- (0001)-oriented wurtzite Al0.67Sc0.33N between shorted (110)-oriented molybdenum electrodes, 8 cation planes thick, ordered alloy with zigzag chains of the rarer cation, bcc Mo strained to fit the film, abrupt single-domain model, with Sc in place of all the outermost cations at its top interface: PBEsol with a finer k-mesh on r2SCAN+rVV10 geometries (remark: not checked against measurements) energy of the up-polarized state relative to the down-polarized state 0.27 J m⁻²
- a shorted capacitor of polar (Pca21) Hf0.5Zr0.5O2 (001) between Ta-ended TaN(111) electrodes, 8 cation planes thick, ordered alloy, rock-salt TaN strained to fit the film, abrupt single-domain model, polarization counted from cubic fluorite, with 1/2 N added for each outermost cation at its top interface: PBEsol with a finer k-mesh on r2SCAN+rVV10 geometries (remark: not checked against measurements; an electrode reconstructed) energy of the up-polarized state relative to the down-polarized state 0.53 J m⁻²
- shorted capacitor of polar (Pca21) Hf0.5Zr0.5O2 (001) on Ti-ended TiN(111) and under Mo(110), 8 cation planes thick, ordered alloy, rock-salt TiN and bcc Mo strained to fit the film, abrupt single-domain model, polarization counted from cubic fluorite: spin-polarized r2SCAN+rVV10 on geometries relaxed without spin (remark: not checked against measurements) energy of the up-polarized state relative to the down-polarized state -0.62 J m⁻²
- tetragonal P4mm PbTiO3(001) slab between two Co-terminated CoAl(001) contacts held at the same potential, 16 cation planes, TiO2/PbO terminated (bottom/top), CsCl-type CoAl electrodes strained to the film, abrupt monodomain model: PBEsol with a finer k-mesh on r2SCAN+rVV10 geometries (remark: not checked against measurements) energy of the up-polarized state relative to the down-polarized state 0.36 J m⁻²
- short-circuited Mo(110)/HfO2(001)/Mo(110) capacitor with a polar Pca2_1 film, 8 cation planes thick, bcc Mo strained to fit the film, abrupt single-domain model, polarization counted from cubic fluorite, with 1 O added for each outermost cation at its top interface: PBEsol with a finer k-mesh on r2SCAN+rVV10 geometries (remark: not checked against measurements; an energy is sensitive to the k-mesh) energy of the up-polarized state relative to the down-polarized state -0.33 J m⁻²
- ferroelectric o-phase (Pca21) Hf0.5Zr0.5O2 (001) layer between two grounded N-terminated TiN (111) contacts, 8 cation planes thick, ordered alloy, rock-salt TiN strained to fit the film, abrupt single-domain model, polarization counted from cubic fluorite, with 1 O added for each outermost cation at its top interface: spin-polarized r2SCAN+rVV10 on geometries relaxed without spin (remark: not checked against measurements; an electrode reconstructed) energy of the up-polarized state relative to the down-polarized state -0.11 J m⁻²
- short-circuited Mo(110)/Hf0.5Zr0.5O2(001)/Mo(110) capacitor with a polar Pca2_1 film, 8 cation planes thick, ordered alloy, bcc Mo strained to fit the film, abrupt single-domain model, polarization counted from cubic fluorite, with Mo in place of all the outermost cations and 1 O added for each outermost cation at its top interface: LDA on r2SCAN+rVV10 geometries (remark: not checked against measurements; an energy is sensitive to spin) energy of the up-polarized state relative to the down-polarized state -1.05 J m⁻²
- a shorted capacitor of polar (Pca21) ZrO2 (001) between Mo(110) electrodes, 8 cation planes thick, bcc Mo strained to fit the film, abrupt single-domain model, polarization counted from cubic fluorite, with 1 O removed for each outermost cation at its top interface: RPBE on r2SCAN+rVV10 geometries (remark: not checked against measurements; an energy is sensitive to the k-mesh) energy of the up-polarized state relative to the down-polarized state 0.27 J m⁻²
- shorted PbZr0.5Ti0.5O3-based FeCAP (P4mm phase, (001) orientation) with Au(001) electrodes, 16 cation planes thick, ending in (Zr,Ti)O2 below and PbO above, ordered alloy, fcc Au strained to fit the film, abrupt single-domain model: r2SCAN+rVV10 (remark: not checked against measurements) energy of the up-polarized state relative to the down-polarized state -0.64 J m⁻², top-electrode voltage at which both polarization states are equally stable (to first order) 0.46 V
- a shorted capacitor of polar (Pca21) Hf0.5Zr0.5O2 (001) between O-ended RuO2(100) electrodes, 8 cation planes thick, ordered alloy, rutile RuO2 strained to fit the film, abrupt single-domain model, polarization counted from cubic fluorite, with 1 O removed for each outermost cation at its top interface: LDA on r2SCAN+rVV10 geometries (remark: not checked against measurements; an electrode reconstructed; an energy is sensitive to spin) energy of the up-polarized state relative to the down-polarized state 0.29 J m⁻²
- short-circuited metal-ferroelectric-metal capacitor with (001)-oriented Pca21 Hf0.5Zr0.5O2 and RuAl(110) electrodes, 8 cation planes thick, ordered alloy, CsCl-type RuAl strained to fit the film, abrupt single-domain model, polarization counted from cubic fluorite, with 1 O removed for each outermost cation at its top interface: LDA on r2SCAN+rVV10 geometries (remark: not checked against measurements) energy of the up-polarized state relative to the down-polarized state 0.39 J m⁻²
- short-circuited Pt/o-Hf0.5Zr0.5O2/Pt heterostructure (polar Pca2_1 phase, all layers (111)-oriented), 6 cation planes thick, ordered alloy, fcc Pt strained to fit the film, abrupt single-domain model, polarization counted from cubic fluorite, with 1 O added for each outermost cation at its top interface: r2SCAN+rVV10 (remark: not checked against measurements; an electrode reconstructed; an energy is sensitive to the k-mesh) energy of the up-polarized state relative to the down-polarized state -0.34 J m⁻²
- short-circuited Ru(0001)/ZrO2(111)/Ru(0001) capacitor with a polar Pca2_1 film, 6 cation planes thick, hcp Ru strained to fit the film, abrupt single-domain model, polarization counted from cubic fluorite, with 1/2 O removed and 1/2 F added for each outermost cation at its top interface: PBEsol with a finer k-mesh on r2SCAN+rVV10 geometries (remark: not checked against measurements) energy of the up-polarized state relative to the down-polarized state -0.14 J m⁻²